MoPt2Zn (Pmma), no spin | DFT-r2SCAN | mass density 15.57 g/cc | energy of cohesion 5.05 eV/atom | density of states at the Fermi energy 0.52 per eV per atom
MgIrBi (F-43m) | DFT-r2SCAN | enthalpy of formation -0.19 eV/atom
HfZrN3 (C2/m) | DFT-HSE06 | computed smallest direct band-gap energy E_g,dir 2.79 eV
Mg3Ag8Ga5 (Pm-3m) | DFT-r2SCAN | cell volume per atom 17.1 Å^3/atom
U2BN2 (Cmcm) | DFT-r2SCAN | cell volume per atom 12.9 Å^3/atom
LaSe2 (P21/c) | r2SCAN+rVV10 | total magnetic moment per atom 0.00 μ_B/atom
Pa2V (P6/mmm) | DFT-r2SCAN | incompressibility 131 GPa
MnFeCo3 (R3m) | DFT-r2SCAN | mass density 8.26 g/cc | energy above the convex hull of competing phases 24 meV atom⁻¹ | energy of cohesion 4.55 eV/atom | density of states at the Fermi energy 0.51 per eV per atom